HfZr4Se10 (R-3m) by PBEsol => volume 21.2 Å³/atom
N2 Ti1 Zr1 (P4/mmm), neutral zirconium vacancy (V_Zr), under +1.5% of biaxial strain in the (001) plane, 32-atom cell by r²SCAN => density of states within about 0.4 eV of the Fermi level 0.379 states/eV per atom